Compound	Symmetry	Case	Functional	Remark	Result
Ti	P63/mmc	W on Ti's site at the prismatic ⟨a⟩ edge dislocation, Burgers vector 1/3⟨11-20⟩, line along [0001], glide plane (1-100), one defect per 9.2 Å of line	PBEsol	-	nearest-neighbor distance of W at the dislocation core 2.55 Å; net charge of W at the dislocation core from Löwdin population analysis -0.24 e; distance of the lowest-energy site from the dislocation core centre 3.9 Å; excess Voronoi volume of its most stable site in the clean dislocation core -1.6 %
beta-gallia	-	palladium substituting for gallium, charge 0, spin 1/2, on the Ga site with 6 O at a mean 2.00 Å, about C1 symmetry, nucleus: Pd with 6 O at 2.00 to 2.23 Å, part of the defect and with the most spin	HSE06	-	Voronoi spin population of the atom 0.632 electrons; Ns↑ − Ns↓ in the atom's PAW sphere 0.001 electrons; atomic p spin population ρp (PAW sphere) -0.003 electrons; d contribution to the site's PAW-sphere spin magnetisation 0.633 electrons
Ir_i in amorphous Ta2O5	-	total charge +3, sample mean over the set of cells	HSE06 on r2SCAN geometries	not checked against measurements; a learned potential made the glass; may be too low, as a lower state was found	barrier to diffuse 10 Å from its lowest-energy site 2.84 eV
surface reaction Al(C2H5)3Cl* + NiCl* ⟶ Al(C2H5)2Cl* + Ni(C2H5)Cl* on the Al-terminated Ni2Al3(10-11) slab	-	-	optB88-vdW//rev-vdW-DF2	this method puts whole depositions too far uphill	energy change of the surface reaction, each species adsorbed on its own -0.35 eV
Cl interstitial in amorphous In-Ga-O (In:Ga = 1:1)	-	averaged across sites, EF at the CBM, relative to half the Cl2 energy	DD-PBE0	a learned potential made the glass; not checked against measurements	formation energy of the defect in the -1 charge state -0.91 eV
carbon-doped oxide (SiCOH) with one CH3 for every three Si (amorphous Si30C10O55H30 model)	-	reaction Si-O + HBr → Si-Br + H-O of one molecule with one Si-O bond, one site chosen for a low-lying TS, d(Si–O) = 1.62 Å, ∠Si–O–Si = 122°, 4 O on the attacked Si, 2 Si on the leaving O	r2SCAN+rVV10	this method missed its lab check on reaction energies; the glass is a bond-switching model; the attacked bond doesn't fully break	free energy change of the reaction at 25 °C with every gaseous species at 1 bar 0.89 eV; free energy change of the reaction at 400 °C with every gaseous species at 1 bar 1.44 eV; free energy change of the reaction at 900 °C with every gaseous species at 1 bar 2.15 eV
a shorted capacitor of polar (Pca21) Hf0.5Zr0.5O2 (001) between W(110) electrodes	-	8 cation planes thick, ordered alloy, bcc W strained to fit the film, abrupt single-domain model, polarization counted from cubic fluorite, with 1/2 O removed and 1/2 N added for each outermost cation at its top interface, at the top electrode	TASK on r2SCAN+rVV10 geometries	the same calculation in r2SCAN+rVV10 missed its lab check; includes any change in the interface's bonding	change in electron Schottky barrier height on polarization reversal (P away from minus toward the electrode) 0.35 eV
MnCl2(10-14)	-	reaction Mn(SCH3)* + Cl* → Mn vacancy + MnCl(SCH3)(g) at a top Mn atom (originally bonded to 5 Cl), 1.58 nm² cell	rev-vdW-DF2//r2SCAN+rVV10	not checked against measurements	E_des of the etch product 2.68 eV